interface between W(110) and HfSi(210) by r²SCAN+rVV10 -> work of separation 4.23 J/m², work of adhesion (at most twice the metal's surface energy) 4.23 J/m², contact angle 85 degrees, spacing 1.91 Å
interface between Pt(111) and Nb2O5(110) by r²SCAN+rVV10 (remark: this method failed a lab check: a work of adhesion's change between two substrates) -> work of separation 1.07 J/m², work of adhesion (at most twice the metal's surface energy) 1.07 J/m², contact angle 119 degrees